Simulation summary

Compound; Space group; System; Functional; Remark; CBM depth below vacuum [eV]
Mo3W2S5Se5; Cm; free-standing 2D crystal, 2 layers thick; r²SCAN+D3(BJ); doubtful; 4.28
AlBN2; Pc; (010) surface, 5.6 Å film; LDA; -; 2.72
AgLaSeTe(11-20) surface; R-3m; 9.5 Å thick; HISS; -; 2.71
MgPbS2; R-3m; (11-20) surface, 9.7 Å film; N12; -; 3.24